Simulation summary

[r2SCAN+rVV10] short-circuited CoAl(110)/Hf0.5Zr0.5O2(001)/CoAl(110) capacitor with a ferroelectric Pca2_1 film, 8 cation planes thick, ordered alloy, CsCl-type CoAl strained to fit the film, abrupt single-domain model, polarization counted from cubic fluorite, polarized from bottom to top, with one O vacancy in the outermost layer at the top interface, one per 79 Å², neutral cell, planes counted from the interface that the polarization points away from (remark: not checked against measurements; the electrode is strained by up to 6.9%; the defect may be spread over several sites): defect-induced band shift relative to the Fermi level in cation plane 1 = -0.03 eV, defect-induced band shift relative to the Fermi level in cation plane 2 = -0.07 eV, defect-induced band shift relative to the Fermi level in cation plane 3 = -0.11 eV, defect-induced band shift relative to the Fermi level in cation plane 4 = -0.15 eV, defect-induced band shift relative to the Fermi level in cation plane 5 = -0.20 eV, defect-induced band shift relative to the Fermi level in cation plane 6 = -0.27 eV
[r2SCAN+rVV10] polar Pca2_1 Hf0.5Zr0.5O2(001) slab between the Ti faces of two TiN(111) electrodes shorted together, 8 cation planes thick, ordered alloy, rock-salt TiN strained to fit the film, abrupt single-domain model, polarization counted from cubic fluorite, polarized from bottom to top, with one added H atom in the top electrode, one per 79 Å², neutral cell, planes counted from the interface that the polarization points away from (remark: not checked against measurements; the film became distorted at an interface): defect-induced band shift relative to the Fermi level in cation plane 1 = 0.00 eV, defect-induced band shift relative to the Fermi level in cation plane 2 = -0.01 eV, defect-induced band shift relative to the Fermi level in cation plane 3 = -0.01 eV, defect-induced band shift relative to the Fermi level in cation plane 4 = -0.02 eV, defect-induced band shift relative to the Fermi level in cation plane 5 = -0.02 eV, defect-induced band shift relative to the Fermi level in cation plane 6 = -0.02 eV